Formula	Symmetry	System	Theory	CBM effective mass [m_0]
SnSi3O8	Immm	-2.25% [100] uniaxial strain	LAK	0.37
Al2CF2	R-3m	-	rev-vdW-DF2	0.48